{"formula": "Pd₈Bi₂As", "sg": "P4/mmm", "xc": "DFT (r2SCAN)", "C11 [GPa]": 183, "C12 [GPa]": 124, "C13 [GPa]": 120, "C33 [GPa]": 181, "C44 [GPa]": 30.8, "C66 [GPa]": 15.4}
{"formula": "Sc₂CoAl₈", "sg": "P4/mmm", "xc": "DFT (r2SCAN)", "C11 [GPa]": 212, "C12 [GPa]": 46.3, "C13 [GPa]": 49.9, "C33 [GPa]": 208, "C44 [GPa]": 81.7, "C66 [GPa]": 74.4}
{"formula": "Ti₃NiBi", "sg": "P2₁/m", "xc": "DFT (r2SCAN)", "C44 [GPa]": 57.8, "C55 [GPa]": 46.3, "C66 [GPa]": 66.2, "C15 [GPa]": 8.2, "C25 [GPa]": 14.6, "C35 [GPa]": -17.6}
{"formula": "YBiTe₃", "sg": "P2₁/m", "xc": "r²SCAN+rVV10", "C44 [GPa]": 15.8, "C55 [GPa]": 15.9, "C66 [GPa]": 14.0, "C15 [GPa]": 0.0, "C25 [GPa]": 1.2, "C35 [GPa]": 5.5}